DFT results

rSCAN run on Pd₂ZrSr (P4/mmm, tetragonal) (remark: doubtful) finished: mean Fermi velocity ⟨v_F⟩ = 4.270 10⁵ m/s